DFT results

Ba<sub>3</sub>Pd<sub>2</sub>Zn<sub>4</sub>(001) slab (space group C2/m, No. 12), d<sub>slab</sub> = 8.8 Å / r2SCAN+SOC (remark: doubtful) / N(E) within ~0.2 eV of E<sub>F</sub>: 0.709 states/eV per atom
CaScNi2Al4 (space group Amm2) / HLE17 / N(E) within ~0.4 eV of E<sub>F</sub>: 0.530 states/eV per atom
PdAu2Ag5 (space group Pbam), neutral Au-on-Pd antisite, 32-atom cell / PBEsol / N(E) within ~0.4 eV of E<sub>F</sub>: 0.289 states/eV per atom
Ca2Al2O5 (space group Fmmm), In substituting for Al (4-fold site), 1 in 8 / SG4 / theoretical widest band gap in the vicinity of the Fermi level: 2.547 eV / theoretical E<sub>gap</sub> (HOMO-LUMO): 2.547 eV
ordered Cd<sub>0.5</sub>Hg<sub>0.5</sub>Te (space group P3m1, No. 156), Sb<sub>Hg</sub> center, site fraction 1/9 / SevenNet-l3i5 (machine-learned potential) / substitution energy E<sub>sub</sub>: 0.83 eV
Mg<sub>3</sub>Y<sub>3</sub>Pd<sub>2</sub>Au (space group P-62m, No. 189) / mBEEF (remark: doubtful: it includes the strain energy of another functional's geometry) / E<sub>form</sub>: -0.81 eV/atom
Sr2LuBiO6 (space group P21/c), (010) surface, 5.9 Å film / PBEsol / E<sub>surf</sub>: 1.13 J/m²
Ca<sub>2</sub>ZnCdAs<sub>2</sub> (space group P2/m, No. 10) / PBEsol / theoretical bandgap: 0.50 eV
Mn<sub>3</sub>Fe<sub>4</sub>Co<sub>2</sub>Ni(110) slab (space group Pmmm, No. 47), d<sub>slab</sub> = 8.0 Å / HSE06 / theoretical bandgap: 0.00 eV
Ru<sub>3</sub>AuAl<sub>4</sub> (space group Pmmm, No. 47), Ge<sub>Al</sub> center (next to 6 Al and 8 Ru), site fraction 1/16 / r2SCAN+SOC (remark: doubtful: it includes the strain energy of another functional's geometry) / substitution energy E<sub>sub</sub>: 1.09 eV
stibnite Sb2S3 (space group Pnma), Si substituting for Sb (3-fold site), 1 in 16 / rVV10 / net spin magnetic moment per cell: 1 μB / highest spin magnetic moment among all atomic sites: 0.231 μB
ZrNi<sub>2</sub>Sn(10-10) slab (space group P6<sub>3</sub>/mmc, No. 194), d<sub>slab</sub> = 3.7 Å / HSE06 / theoretical bandgap: 0.00 eV [experimental value: bulk ZrNi2Sn (Heusler, Fm-3m): band gap 0 eV (a metal, no gap)]
SrNi<sub>2</sub>As<sub>2</sub>O<sub>8</sub> (space group R-3, No. 148), N<sub>O</sub> center (4-fold site), site fraction 1/32 / DD-RSH-CAM / theoretical widest band gap in the vicinity of the Fermi level: 4.318 eV / theoretical E<sub>gap</sub> (HOMO-LUMO): 4.318 eV / net spin magnetic moment per cell: 17 μB / highest spin magnetic moment among all atomic sites: 1.852 μB
CaTi2Ir3 (space group P4/mmm), (101) surface, 8.7 Å film / mBEEF / N(E) within ~0.2 eV of E<sub>F</sub>: 0.554 states/eV per atom
ordered BaSe<sub>0.5</sub>Te<sub>0.5</sub>(100) slab (space group Pmmn, No. 59), d<sub>slab</sub> = 11.9 Å / HSE06 / ⟨d<sub>NN</sub>⟩: 3.261 Å / z<sub>max</sub> − z<sub>min</sub> of the slab's atomic positions: 9.813 Å / closest atom–atom distance: 3.155 Å
Sc<sub>6</sub>SiS<sub>5</sub>(010) slab (space group C2/m, No. 12), d<sub>slab</sub> = 16.5 Å / PBEsol / work function φ: 3.05 eV
Sr<sub>2</sub>Mg<sub>2</sub>SiSn (space group P2<sub>1</sub>/m, No. 11) / PET-OMAD-S (machine-learned potential) / V/N: 27.2 Å^3/atom
GeO (space group Imm2), sheet, 1 layer / rVV10 / average electron effective mass: 0.66 m_e
MgCd2Te3 (space group P3m1), neutral Li interstitial, 36-atom cell, from the pure elements / r²SCAN / defect formation energy: 0.45 eV
In<sub>4</sub>Ga<sub>2</sub>PAs<sub>5</sub> (space group C2, No. 5), Ti<sub>In</sub> center (next to 3 As and 1 P), site fraction 1/12 / PBEsol (remark: doubtful: the moment doesn't fit the electron count, so bands are partly filled on this k-mesh) / theoretical widest band gap in the vicinity of the Fermi level: 0.225 eV / theoretical E<sub>gap</sub> (HOMO-LUMO): 0.000 eV
YAg5 (space group F-43m), Zn substituting for Ag (6-fold site), 1 in 20 / r2SCAN+SOC (remark: doubtful: it includes the strain energy of another functional's geometry) / substitution energy E<sub>sub</sub>: -0.40 eV
Hf<sub>2</sub>Au<sub>8</sub>Zn(001) slab (space group Immm, No. 71), d<sub>slab</sub> = 12.7 Å / SevenNet-0 (machine-learned potential) / E<sub>surf</sub>: 1.09 J/m²
6R-tantalum(IV) selenide, As<sub>Ta</sub> center (site 2 of 2), site fraction 1/8 / LDA / N(E) within ~0.4 eV of E<sub>F</sub>: 0.404 states/eV per atom
V<sub>3</sub>Ni<sub>4</sub>Si<sub>4</sub> (space group Immm, No. 71), Ge<sub>Si</sub> center (8-fold site), site fraction 1/12 / BLYP (remark: doubtful: it includes the strain energy of another functional's geometry) / substitution energy E<sub>sub</sub>: 0.68 eV